Calculated properties

1. cubic PbCd6O8 (Fm-3m): r²SCAN lattice thermal conductivity in its best direction at 300 K by the Boltzmann equation in r2SCAN 3.75 W/(m K)
2. hexagonal SrMgOTe (P63mc): r²SCAN density 4.27 g/cm³, cohesive energy 4.23 eV/atom
3. monoclinic La2BeGeO6 (C2): r²SCAN net magnetic moment 0.00 μB per atom
4. orthorhombic DyPaNi2B8 (100) surface (Pmc21), no spin: r²SCAN surface energy 2.21 J/m²